Calculated properties

* Pb3SnSe2Te2 [Pm]: DFT (LDA) (remark: doubtful: it includes the strain energy of another functional's geometry) ΔE_f -0.39 eV per atom
* Ba2PbSn3O9 [P4/mmm]: DFT-PBE ΔE_f -1.91 eV per atom
* AlGa5N4P2 [Cm]: DFT-PBE ΔE_f -0.37 eV per atom
* L11 CuNi: SevenNet-l3i5 (machine-learned potential) ΔE_f 0.01 eV per atom
* Bi2IBr [Cm]: PET-MAD-S 1.6+D3(BJ) (machine-learned potential) ΔE_f -0.59 eV per atom
* zinc-blende Sn0.5Ge0.5: DFT-PBEsol ΔE_f 0.03 eV per atom
* antifluorite Rb2S [Fm-3m]: DFT-PBE ΔE_f -1.04 eV per atom; vs lab value: formation enthalpy = -361 kJ/mol (298 K)
* Cr2CsP2 [I4/mmm]: PET-OMat-S (machine-learned potential) ΔE_f -0.41 eV per atom